First-principles data

RuAl in Pm-3m, Mn on Ru's site at the top of the slip by [001] on (110) by r2SCAN (remark: not checked against measurements; this method probably overstates the magnetism; the straight path's top, though a path that relaxes sideways is lower) → E_seg at the site nearest the fault plane, negative for binding 0.162 eV, ΔE_seg (most favorable site near the fault, negative = segregation favored) -0.108 eV
Co 4-mer on Si(111) with a complete CH3 termination of one CH3 on every top Si atom, most stable cluster geometry obtained, surface reaction not included by rev-vdW-DF2 (remark: the same calculation in r2SCAN+rVV10 missed its lab check; an atom lies within the surface; may include a change of the surface itself; includes the cost of raising sunken adatoms to the surface; rests on an intact structure that is metastable against reacting with the surface; the flat form isn't level) → cluster binding energy per atom vs. separated adatoms on the surface (positive = bound) -0.05 eV, E_(N−1) + E1 − EN (adsorbed clusters and isolated adatom) -0.60 eV